Calculated properties

[HSE06 on r2SCAN geometries] ZnO (P63mc) with As on 6.25% of the Zn sites (2.6×10²¹ cm⁻³), periodic array of neutral dopants, at the undoped r2SCAN lattice, site symmetry m, no spin-orbit coupling (remark: not checked against measurements): shift on doping of the lowest level into which the valence band edge splits = -0.067 eV, spectral weight of the lowest level into which the valence band edge splits = 21 %, shift on doping of the second-lowest level into which the valence band edge splits = -0.011 eV, spectral weight of the second-lowest level into which the valence band edge splits = 46 %
[TASK on r2SCAN geometries] 4H-SiC:Mg (P63mc, 1.56% of C sites, [Mg] = 7.6×10²⁰ cm⁻³), periodic array of neutral dopants, site beside 4 Si (hexagonal), at the undoped r2SCAN lattice, site symmetry m, no spin-orbit coupling (remark: not checked against measurements; another form is close in energy, and other methods may prefer it): shift on doping of the lowest level into which the valence band edge splits (majority spin) = -0.118 eV, spectral weight of the lowest level into which the valence band edge splits (majority spin) = 43 %, shift on doping of the second-lowest level into which the valence band edge splits (majority spin) = -0.077 eV, spectral weight of the second-lowest level into which the valence band edge splits (majority spin) = 45 %
[TASK on r2SCAN geometries] P63mc 4H-SiC with 6.25% Mg occupancy of the C sublattice (3.0×10²¹ cm⁻³), periodic array of neutral dopants, site beside 4 Si (quasi-cubic), at the undoped r2SCAN lattice, site symmetry 1, no spin-orbit coupling (remark: not checked against measurements; the structure may be peculiar to so small a cell; another form is close in energy, and other methods may prefer it): shift on doping of the lowest level into which the valence band edge splits = -0.236 eV, spectral weight of the lowest level into which the valence band edge splits = 39 %, shift on doping of the second-lowest level into which the valence band edge splits = -0.175 eV, spectral weight of the second-lowest level into which the valence band edge splits = 33 %
[LAK on r2SCAN geometries] cubic SrTiO3 (Pm-3m) with F on 4.17% of the O sites (2.1×10²¹ cm⁻³), periodic array of neutral dopants, at the undoped r2SCAN lattice, no spin-orbit coupling (remark: not checked against measurements; forms that distort the whole host were lower): shift on doping of the lowest level into which the valence band edge splits = -0.495 eV, spectral weight of the lowest level into which the valence band edge splits = 8 %, shift on doping of the second-lowest level into which the valence band edge splits = -0.372 eV, spectral weight of the second-lowest level into which the valence band edge splits = 14 %, shift on doping of the third-lowest level into which the valence band edge splits = -0.075 eV, spectral weight of the third-lowest level into which the valence band edge splits = 41 %